bare Ru(0001), RuO4 adsorbed on a full inhibitor layer of HCOOH (bound by HCOOH → CHO2* + ½ H2; 7.6 per nm²), less one molecule per cell,, 1.57 nm² cell by r²SCAN+rVV10 (remark: the inhibitors move aside, over an unknown barrier) → minimum O(molecule)–Ru(surface) distance 1.93 Å, h(Ru) of the precursor above the uppermost heavy atom of the unperturbed layer 0.7 Å, total Bader charge of the adsorbed molecule -1.04 e